Within DFT (r2SCAN), Ba2BiGa11O20 (Cm) is found to have a magnetic moment of 0.00 μB/atom.
Within r2SCAN+U, tetragonal CaFeO2 (#113) is found to have a magnetic moment of 0.00 μB/atom.
Within r2SCAN+rVV10, CdNi7C32O32 (R3) is found to have a magnetic moment of 0.00 μB/atom.
tetragonal Pt8Te (#139) was studied in DFT (r2SCAN), where its magnetic moment equals 0.00 μB/atom.
Within r2SCAN+rVV10, ThAsS (P4/nmm) is found to have a magnetic moment of 0.00 μB/atom.
orthorhombic Y3TaN4 (#65) was studied in r2SCAN+rVV10, where its magnetic moment equals 0.00 μB/atom.
monoclinic Sr2ZnAsN (#11) was studied in r2SCAN+rVV10, where its magnetic moment equals 0.00 μB/atom.
Within DFT (r2SCAN), bcc K is found to have a magnetic moment of 0.00 μB/atom.
Zr2RhAu3 (P4/mmm) was studied in DFT (r2SCAN), where its magnetic moment equals 0.00 μB/atom.
orthorhombic Ba3Ni (#65) was studied in DFT (r2SCAN), where its magnetic moment equals 0.00 μB/atom.
Ta6Fe7 (R3m) was studied in DFT (r2SCAN), where its magnetic moment equals 0.18 μB/atom.
Within r2SCAN+rVV10, monoclinic RhGe7Te16 (#5) is found to have a magnetic moment of 0.00 μB/atom.
ZnNi2WO6 (R3) was studied in DFT (r2SCAN), where its magnetic moment equals 0.00 μB/atom.
cubic MgTiPt2 (#225) was studied in DFT (r2SCAN), where its magnetic moment equals 0.00 μB/atom.
HfTi2Sn (Cmcm) was studied in DFT (r2SCAN), where its magnetic moment equals 0.00 μB/atom.
Within r2SCAN+rVV10, Cu3ScSe3 (R-3) is found to have a magnetic moment of 0.00 μB/atom.
Within r2SCAN+rVV10, tetragonal Sc2AlSi2 (#127) is found to have a magnetic moment of 0.00 μB/atom.
Within DFT (r2SCAN), tetragonal NbPd2Zn (#123) is found to have a magnetic moment of 0.00 μB/atom.
Sc5O2 (C2/m) was studied in DFT (r2SCAN), where its magnetic moment equals 0.00 μB/atom.
cubic YCu4Ag (#216) was studied in DFT (r2SCAN), where its magnetic moment equals 0.00 μB/atom.
Within DFT (r2SCAN), TiNbB3 (Cmcm) is found to have a magnetic moment of 0.00 μB/atom.
Within DFT (r2SCAN), cubic FeIr3 (#221) is found to have a magnetic moment of 0.00 μB/atom.
monoclinic Ta6W3Re (#11) was studied in DFT (r2SCAN), where its magnetic moment equals 0.00 μB/atom.
Within r2SCAN+rVV10, monoclinic Ag2HgSiTe2S2 (#5) is found to have a magnetic moment of 0.00 μB/atom.